hexagonal B<sub>6</sub>TaTi<sub>2</sub> [P6/mmm]
functional: r²SCAN
a-axis lattice constant: 5.279 Å
c: 3.249 Å

tetragonal Co<sub>8</sub>Rh [I4/mmm]
functional: SevenNet-0 (machine-learned potential)
remark: without LO-TO splitting
ω<sub>max</sub>(Γ): 253 cm⁻¹